{"compound": "Sr₂PbO₄ (strontium orthoplumbate)", "space_group": "Pbam", "system": "[100] axis strained uniaxially by -1.5%", "method": "PBEsol", "strain energy [meV/atom]": 1.797, "uniaxial tensile stress (negative in compression) [GPa]": -2.288}
{"compound": "strontium tantalum niobium oxide SrTaNb₂O₆", "space_group": "Amm2", "system": "under uniaxial strain of +1.6% in the [001] direction, other dimensions fixed", "method": "LDA", "remark": "doubtful", "strain energy [meV/atom]": 3.023}
{"compound": "C₅Si₇", "space_group": "P3m1", "system": "shear strain of +1.8% between the [11̄00] and [0001] directions", "method": "Tersoff (force field)", "strain energy [meV/atom]": -96.76, "shear stress τ [GPa]": 2.072}
{"compound": "InN₃SiZn", "space_group": "Cc", "system": "+2.4% biaxial strain parallel to (001)", "method": "MACE-MPA-0 (machine-learned potential)", "strain energy [meV/atom]": 13.08, "mean in-plane normal stress in the tension-positive convention [GPa]": 6.780}
{"compound": "tin silicide SnSi₁₁", "space_group": "Cm", "system": "+3% biaxial strain parallel to (001)", "method": "SevenNet-l3i5 (machine-learned potential)", "strain energy [meV/atom]": 15.63, "mean in-plane normal stress in the tension-positive convention [GPa]": 3.801}
{"compound": "ordered In₀.₈Ga₀.₂P₀.₆As₀.₄", "space_group": "R3m", "system": "+2.4% biaxial strain parallel to (0001)", "method": "GFN1-xTB (tight binding)", "strain energy [meV/atom]": 9.424, "mean in-plane normal stress in the tension-positive convention [GPa]": 2.356}
{"compound": "Fe3CoPdNi", "space_group": "Amm2", "system": "-1.5% uniaxial strain along [001]", "method": "MACE-MPA-0 (machine-learned potential)", "strain energy [meV/atom]": 0.651, "uniaxial tensile stress (negative in compression) [GPa]": -1.113}
{"compound": "GdVO4", "space_group": "I41/amd", "system": "-2% biaxial strain in the (110) plane", "method": "PET-OMat-S (machine-learned potential)", "strain energy [meV/atom]": 6.292, "mean in-plane normal stress in the tension-positive convention [GPa]": -3.554}
{"compound": "ordered Cd₀.₅Zn₀.₅S", "space_group": "P3m1", "system": "-2% biaxial strain parallel to (112̄0)", "method": "PBE", "strain energy [meV/atom]": 5.295, "mean in-plane normal stress in the tension-positive convention [GPa]": -1.848}
{"compound": "tetragonal BaO2", "space_group": "I4/mmm", "system": "+1.6% biaxial strain in the (100) plane", "method": "PBE+D3(BJ)", "strain energy [meV/atom]": 3.000, "mean in-plane normal stress in the tension-positive convention [GPa]": 1.940}
{"compound": "LuZr intermetallic", "space_group": "Cm", "system": "[010] axis strained uniaxially by -2.4%", "method": "PET-OMAD-S (machine-learned potential)", "strain energy [meV/atom]": 3.840, "uniaxial tensile stress (negative in compression) [GPa]": -2.155}
{"compound": "ordered CdSe₀.₅Te₀.₅", "space_group": "R3m", "system": "+3% biaxial strain parallel to (0001)", "method": "PBEsol", "strain energy [meV/atom]": 12.40, "mean in-plane normal stress in the tension-positive convention [GPa]": 2.188}
{"compound": "iron gallium oxide Fe₃GaO₆", "space_group": "R3", "system": "-1% biaxial strain parallel to (0001)", "method": "MACE-MPA-0 (machine-learned potential)", "strain energy [meV/atom]": 1.963, "mean in-plane normal stress in the tension-positive convention [GPa]": -2.943}
{"compound": "yttrium scandium gallium nitride YSc₄GaN₆", "space_group": "Cmmm", "system": "biaxially strained by +1.6% in the (010) plane, cell otherwise fixed", "method": "PBEsol", "strain energy [meV/atom]": 8.295, "mean in-plane normal stress in the tension-positive convention [GPa]": 6.885}
{"compound": "ordered Ta₀.₂₅Nb₀.₇₅N", "space_group": "Pmm2", "system": "+4.5% biaxial strain parallel to (001)", "method": "PBEsol", "strain energy [meV/atom]": 93.74, "mean in-plane normal stress in the tension-positive convention [GPa]": 29.52}
{"compound": "ordered InGa₀.₅Al₀.₅O₃", "space_group": "R3", "system": "+1.6% biaxial strain parallel to (0001)", "method": "SevenNet-0 (machine-learned potential)", "strain energy [meV/atom]": 6.446, "mean in-plane normal stress in the tension-positive convention [GPa]": 5.655}